Computed values

DFT (PBEsol) gives PbHgS$_{2}$ in C2/m, No. 12 a theoretical VBM–CBM gap of 0.0 eV.
DFT (PBEsol) gives Ag3CeSb2 in P-3m1 a theoretical VBM–CBM gap of 0.0 eV.
HSE03 predicts that Ir$_{8}$AgAu in P2/m, No. 10 has a theoretical VBM–CBM gap of 0.0 eV.
DFT (PBEsol) predicts that Mn$_{13}$Fe$_{3}$ in Amm2, No. 38 (remark: doubtful) has a theoretical VBM–CBM gap of 0.0 eV.